First-principles data

Calculations on Ca2MnBr6 [R-3] with r²SCAN+rVV10 yield a bulk modulus of 17 GPa.

Calculations on Co5Sc4Mg [P4/mmm, #123] (at the lattice parameters of MgV4Co5) with DFT (PBEsol) yield a 589 nm reflectivity of 48.02 %, a 589 nm refractive index of 2.684, a k at 589 nm of 2.662, a 193 nm refractive index of 1.361 and a k at 193 nm of 2.925.

With DFT (PBEsol), we obtain for HgMgCa2Sb4 [I-4m2, #119] a ΔE_f of -0.59 eV per atom.

Calculations on In4HgSb4Se [R3m, #160] with PET-OMat-S (machine-learned potential) yield a ΔE_f of -0.14 eV per atom.

Calculations on PdNiCa2O6 [R3, #146] with DFT (PBEsol) yield a volume per atom of 11.7 A^3/atom.

With hybrid DFT (HSE06), we obtain for Ca2NiO3F [P4/nmm] (on the lattice of Sr2NiO3F) a largest local spin magnetic moment μ_spin of 0.906 μB.

Calculations on GaCoU [P-62m, #189] with PBEsol+SOC yield a near-Fermi-level density of states (DOS, window half-width ≈ 0.2 eV) of 1.473 states/eV per atom, a largest local spin magnetic moment μ_spin of 0.961 μB and a largest absolute orbital contribution to an atom's magnetic moment of 0.960 μB.

Calculations on Pt4BaO8 [R-3m, #166] with DFT (r2SCAN) (remark: doubtful: a missing or small moment may come from starting with too little spin, or none) yield a near-Fermi-level density of states (DOS, window half-width ≈ 0.4 eV) of 0.623 states/eV per atom.

Calculations on KSeO4 [P-1, #2] with MACE-MPA-0+D3(BJ) (machine-learned potential) yield a Voigt–Reuss–Hill shear modulus of 10.38 GPa, an isotropic Young's modulus in the Voigt–Reuss–Hill (VRH) scheme of 26.96 GPa, a Poisson's ratio (Voigt–Reuss–Hill average) of 0.299, an isotropic aggregate V_P of 3.511 km s⁻¹, an aggregate shear-wave velocity V_S of 1.879 km s⁻¹ and an elastic-constant Debye temperature T_D of 242.3 K.

With hybrid DFT (HSE06), we obtain for Lu3Si5N9O [Pbcm, #57] a ρ of 6.431 g/cm3, a nearest-neighbor distance averaged over all atoms of 1.804 angstrom, an a-axis length of 4.932 angstrom, a cell length b of 16.06 angstrom, a c-axis length of 10.53 angstrom and a ⟨d_NN⟩ (Lu site, 6-fold coordination) of 2.390 angstrom.

Calculations on manganese molybdate (MnMoO4) [P4/nbm, #125] with hybrid DFT (HSE06) (remark: not the ground state) yield an E_onset (α = 10 μm⁻¹) of 3.006 eV, a 589 nm reflectivity of 19.36 %, a 589 nm refractive index of 2.571, a k at 589 nm of 0.000, a 193 nm refractive index of 2.449 and a k at 193 nm of 1.246. As measured, MnMoO4 (C2/m) has a refractive index of 2.11 (mean index, strongly birefringent).

Calculations on C6F4I2 [P21/c, #14] (+2% (001) biaxial strain) with HSE06+D3 yield a calculated minimum direct energy gap of 3.977 eV.

With DFT (PBEsol), we obtain for indium vanadate-III (+3% biaxial strain parallel to (001), zero out-of-plane strain) a directional harmonic mean hole mass ⟨1/m_h*⟩⁻¹ of 2.045 m0, an E_strained − E_unstrained of 16.00 meV atom⁻¹ and an average in-plane stress (tensile positive) of 6.034 GPa.

With DFT (r2SCAN), we obtain for Bi3Hg4K [P4/mmm, #123] (-4.5% biaxial strain parallel to (001), zero out-of-plane strain) an E_strained − E_unstrained of 40.77 meV atom⁻¹ and an average in-plane stress (tensile positive) of -4.969 GPa.

Calculations on In5Ni [I4/mcm, #140] (-0.75% (001) biaxial strain) with DFT (PBEsol) yield a calculated E_g of 0.00 eV.

Calculations on Zr3Si5C8 [P3m1] with HSEsol yield a calculated E_g of 1.36 eV.

Calculations on Zr5Se3S [Cm, #8] with DFT-LDA yield a calculated E_g of 0.00 eV.

With TM, we obtain for InHgAs [C2/m, #12] a volume per atom of 23.1 A^3/atom.

Calculations on SnAl4C2Se [P-6m2, #187] with optB86b-vdW yield a volume per atom of 14.2 A^3/atom.

Calculations on SnInNb6 [Pm-3, #200] with DFT (PBEsol) yield a volume per atom of 18.2 A^3/atom.

Calculations on Au2PdCoFe4 [I4/mmm, #139] with PET-OMat-S (machine-learned potential) (remark: without LO-TO splitting) yield a highest phonon wavenumber at q = 0 (without LO–TO splitting) of 224 cm^-1.

With MACE-MPA-0 (machine-learned potential), we obtain for Pb2LaNbO6 [C2/m] a Voigt–Reuss–Hill shear modulus of 38.07 GPa, an isotropic Young's modulus in the Voigt–Reuss–Hill (VRH) scheme of 101.0 GPa, a Poisson's ratio (Voigt–Reuss–Hill average) of 0.327, an isotropic aggregate V_P of 4.369 km s⁻¹, an aggregate shear-wave velocity V_S of 2.217 km s⁻¹ and an elastic-constant Debye temperature T_D of 294.1 K.

With DFT (r2SCAN), we obtain for Mn2GeBr6 [P-31c, #163] a net spin moment of 1.11 μ_B/atom.

With SCAN, we obtain for Al2Ga3P4Sb [Imm2, #44] (+3% (001) biaxial strain) a calculated minimum direct energy gap of 0.941 eV.